When P_N-Ca_Ga in GaN (gallium(III) nitride) (total magnetic moment 1 μB for q = +2 and 0 μB for q = +1, metastable configuration at q = +2) is calculated with DD-r2SCAN (remark: it has rearranged away from the named sites; one charge is never the lowest (negative U)), the ΔQ (+2/+1) is 2.19 amu^½ Å and the maximum atomic displacement between charge states +2 and +1 is 0.18 Å.